First-principles data

[HISS] tetragonal MgNi₂Sc₃ [P4/mmm, tetragonal]: N(E) within ~0.4 eV of E_F = 0.502 states/eV per atom
[r²SCAN+D3(BJ)] hexagonal Au₄Mg₆Sr [P6̄m2, hexagonal]: N(E) within ~0.4 eV of E_F = 0.412 states/eV per atom
[r2SCAN] cubic AuBaGe [P2₁3, cubic], point defect Pt(Au), 25% Pt-doped: N(E) within ~0.4 eV of E_F = 0.444 states/eV per atom
[r2SCAN] trigonal Si₂Ta [P3₂12, trigonal], vanadium replacing Si, sublattice concentration 1/18: N(E) within ~0.4 eV of E_F = 0.325 states/eV per atom
[r2SCAN] tetragonal Cu₄FeGa₆Mn [I4/mmm, tetragonal]: N(E) within ~0.4 eV of E_F = 0.360 states/eV per atom, electron spin polarization in an energy window around E_F = -25.07 %, maximum atom-resolved spin moment = 3.329 μ_B
[SG4] orthorhombic Ag₃In [Pmmn, orthorhombic]: N(E) within ~0.4 eV of E_F = 0.297 states/eV per atom
[GAM] D019 Ir₃W: N(E) within ~0.4 eV of E_F = 0.585 states/eV per atom
[LDA] MgMoPt6 [P4/mmm], neutral Pt vacancy (next to 4 Mo and 8 Pt), 32-atom cell: N(E) within ~0.4 eV of E_F = 0.643 states/eV per atom
[LDA] T′-CuLa₂O₄ [I4/mmm, tetragonal], point defect Se(O) (4-fold site), sublattice concentration 1/20: N(E) within ~0.4 eV of E_F = 0.301 states/eV per atom
[TASK] B2 CoAl [Pm-3m], As substituting for Al, 12.5% As: N(E) within ~0.4 eV of E_F = 0.390 states/eV per atom, electron spin polarization in an energy window around E_F = 50.27 %, net spin magnetization integrated over the cell = 3.104 μ_B, maximum atom-resolved spin moment = 0.482 μ_B
[LDA] Sn4Cd4S4Te3Se [Fmm2]: N(E) within ~0.4 eV of E_F = 0.166 states/eV per atom
[PBEsol] orthorhombic AgCuFeO₄ [Imma, orthorhombic], point defect Fe(Ag)×, 28 atoms per supercell: N(E) within ~0.4 eV of E_F = 0.505 states/eV per atom, electron spin polarization in an energy window around E_F = -51.25 %, net spin magnetization integrated over the cell = 11.01 μ_B, maximum atom-resolved spin moment = 3.429 μ_B